Computed values

HSE gives RhTeI (space group P3m1) a computed least direct gap of 1.58 eV and a computed band gap with spin-orbit coupling of 0.71 eV.